Computed values

orthorhombic inverse perovskite Sr3SiO(001) surface (7.0 Å thin film) was studied in r²SCAN, where its ionization energy equals 2.0 eV.
Within PBEsol, γ-TeO2(100) surface in P212121 (10.7 Å thin film) is found to have an ionization energy of 6.5 eV.
Within r2SCAN+D3(BJ), Ca2MgO3(001) surface in Immm (9.8 Å thin film) is found to have an ionization energy of 3.4 eV.
A film, in (11-20) orientation, of SrAlSiH (with a thickness of about 8 Å) was studied in r²SCAN, where its ionization energy equals 4.1 eV.
SnGe3Se3Te(010) surface in Cm (10.1 Å thin film) was studied in r²SCAN, where its ionization energy equals 5.0 eV.
The (010) surface of InAl3P3As in Cm (7.9 Å film) was studied in HSE06, where its ionization energy equals 6.0 eV.
Cs2CaCd2S4(010) surface in C2/m (6.3 Å thin film) was studied in PBEsol (remark: doubtful: the cell's symmetry or starting geometry may have kept it from a lower structure), where its ionization energy equals 3.7 eV.
A (311) film of Li2O (about 14 Å thick, with Ag for the outermost Li) was studied in HSE06, where its ionization energy equals 5.1 eV.